First-principles data

## Rh in Fm-3m, cleavage through a sheet of Se on Rh sites in the (111) plane, 4.0 Se per nm² or 1 per 4 primitive cells of the plane, neutral cell, cut between atomic planes 2.19 Å apart
r²SCAN results
remark: not checked against measurements; r2SCAN probably overstates the clean faces' magnetism
W_sep(with Se) − W_sep(pure) per Se atom for rigid cleavage: -1.73 eV
ideal cleavage strength (rigid separation): 25.8 GPa
relative shift of the maximum traction from the pure-crystal value: -25.4 %